First-principles data

crystal; functional; remark; thermochemical threshold E_th(0 K) [eV]
the gas-phase ion-pair formation e⁻ + GaH2(OEt) → GaH(OEt)⁺ + H⁻ + e⁻; B2GP-PLYP-D3(BJ)//ωB97X-D3(BJ); not checked against measurements; 9.65
dissociative electron attachment to gas-phase SiF(OH)₂ producing SiF(OH)⁻ and OH; ωB97M-V//ωB97X-D3(BJ); not checked against measurements; 3.34